First-principles data

Calculations on the removal of one surface atom as CF4(g) on diamond(111), with one H on each top C atom, after replacing 13.7 H per nm² by F (0.88 nm² cell) with rev-vdW-DF2//r2SCAN+rVV10 (remark: not checked against measurements; an upper bound) yield a removal energy (at the easiest site found, with any ligands taken from the surface) of 7.42 eV.
Calculations on the removal of one surface atom as Ru(g) on I-adsorbed Ru(0001) (θ = 4.0 I/nm², initially adsorbate-free surface) (0.76 nm² cell) with RPBE//r2SCAN+rVV10 (remark: not checked against measurements; an upper bound) yield a removal energy (at the easiest site found, with any ligands taken from the surface) of 7.26 eV.
Calculations on the removal of one surface atom as ZrF4(g) on ZrN (100) surface, bare before adsorption, with 19.1 × 10¹⁴ F atoms/cm² adsorbed (0.84 nm² cell) with rev-vdW-DF2//r2SCAN+rVV10 (remark: not checked against measurements; a rebuilt layer, which a real surface needn't reach; an upper bound; the slab may be too thin) yield a removal energy (at the easiest site found, with any ligands taken from the surface) of 2.21 eV.
Calculations on the removal of one surface atom as Al(g) on initially bare Al(100), after adsorbing 12.6 N per nm² (1.27 nm² cell) with rev-vdW-DF2//r2SCAN+rVV10 (remark: not checked against measurements; a rebuilt layer, which a real surface needn't reach; an upper bound) yield a removal energy (at the easiest site found, with any ligands taken from the surface) of 3.35 eV.
Calculations on the removal of one surface atom as PdF2(g) on F-adsorbed Pd(111) (θ = 5.1 F/nm², initially adsorbate-free surface) (0.79 nm² cell) with RPBE//r2SCAN+rVV10 (remark: not checked against measurements; an upper bound; its electronic state is in doubt; r2SCAN+rVV10's magnetism here may be an artefact) yield a removal energy (at the easiest site found, with any ligands taken from the surface) of 2.29 eV.
With rev-vdW-DF2//r2SCAN+rVV10, we obtain for the removal of one surface atom as Ta(g) on Cl-adsorbed Ta(110) (θ = 1.1 Cl/nm², initially adsorbate-free surface) (0.92 nm² cell) (remark: not checked against measurements; an upper bound; r2SCAN+rVV10's magnetism here may be an artefact) a removal energy (at the easiest site found, with any ligands taken from the surface) of 9.47 eV.
With rev-vdW-DF2//r2SCAN+rVV10, we obtain for the removal of one surface atom as SiF2(g) on Si(111), with one F on each top Si atom, after adsorbing 1.7 F per nm² (1.15 nm² cell) (remark: not checked against measurements; a rebuilt layer, which a real surface needn't reach; an upper bound) a removal energy (at the easiest site found, with any ligands taken from the surface) of 2.11 eV.
With HSE06//r2SCAN+rVV10, we obtain for the removal of one surface atom as GeBr(g) on Br/Ge(100), coverage 4.7 Br nm⁻², adsorbed on the clean p(2×2) buckled-dimer reconstruction (1.28 nm² cell) (remark: not checked against measurements; an upper bound) a removal energy (at the easiest site found, with any ligands taken from the surface) of 4.52 eV.
With rev-vdW-DF2//r2SCAN+rVV10, we obtain for the removal of one surface atom as CF4(g) on 4H-SiC(000-1), with one H on each top C atom, after replacing 6.1 H per nm² by F (0.98 nm² cell) (remark: not checked against measurements; a rebuilt layer, which a real surface needn't reach; an upper bound; on the hexagonally stacked one of this polytype's two terraces) a removal energy (at the easiest site found, with any ligands taken from the surface) of 13.85 eV.
With HSE06//r2SCAN+rVV10, we obtain for the removal of one surface atom as GaH3(g) on GaAs (110) surface, bare before adsorption, with 5.9 × 10¹⁴ H atoms/cm² adsorbed (1.35 nm² cell) (remark: not checked against measurements; an upper bound) a removal energy (at the easiest site found, with any ligands taken from the surface) of 3.62 eV.
With HSE06//r2SCAN+rVV10, we obtain for the removal of one surface atom as InF(g) on InP (110) surface, bare before adsorption, with 2.7 × 10¹⁴ F atoms/cm² adsorbed (1.47 nm² cell) (remark: not checked against measurements; a rebuilt layer, which a real surface needn't reach; an upper bound) a removal energy (at the easiest site found, with any ligands taken from the surface) of 2.50 eV.
Calculations on the removal of one surface atom as Rh(g) on S-adsorbed Rh(111) (θ = 12.1 S/nm², initially adsorbate-free surface) (0.75 nm² cell) with rev-vdW-DF2//r2SCAN+rVV10 (remark: not checked against measurements; a rebuilt layer, which a real surface needn't reach; an upper bound; r2SCAN+rVV10's magnetism here may be an artefact) yield a removal energy (at the easiest site found, with any ligands taken from the surface) of 6.71 eV.
With rev-vdW-DF2//r2SCAN+rVV10, we obtain for the removal of one surface atom as H2O(g) on MgO(111) pre-hydroxylated to 13.1 bridging OH per nm², with 6.6 HCl per nm² subsequently adsorbed (0.92 nm² cell) (remark: not checked against measurements; a rebuilt layer, which a real surface needn't reach; an upper bound) a removal energy (at the easiest site found, with any ligands taken from the surface) of 1.36 eV.
With RPBE//r2SCAN+rVV10, we obtain for the removal of one surface atom as NH3(g) on β-Si$_{3}$N$_{4}$(0001) surface bearing 6.0 OH and 6.0 NH per nm², with 1.3 HF per nm² adsorbed (1.50 nm² cell) (remark: not checked against measurements; a rebuilt layer, which a real surface needn't reach; an upper bound; the starting surface has a lower form) a removal energy (at the easiest site found, with any ligands taken from the surface) of 0.41 eV.
Calculations on the removal of one surface atom as NH3(g) on AlN (0001) face bearing NH$_{3}$ on one in four first-layer Al atoms and NH$_{2}$ on all the others, once it has adsorbed 1.0 HCl/nm² (1.00 nm² cell) with RPBE//r2SCAN+rVV10 (remark: not checked against measurements; a rebuilt layer, which a real surface needn't reach; an upper bound; the polar slab has an unscreened field) yield a removal energy (at the easiest site found, with any ligands taken from the surface) of 1.00 eV.
Calculations on the removal of one surface atom as SnBr4(g) on hydroxylated SnO$_{2}$(rutile)(110), 4.7 nm⁻² terminal / 4.7 nm⁻² bridging OH, with 9.3 nm⁻² OH → Br (1.29 nm² cell) with RPBE//r2SCAN+rVV10 (remark: not checked against measurements; an upper bound; sensitive to the slab's thickness) yield a removal energy (at the easiest site found, with any ligands taken from the surface) of -1.94 eV.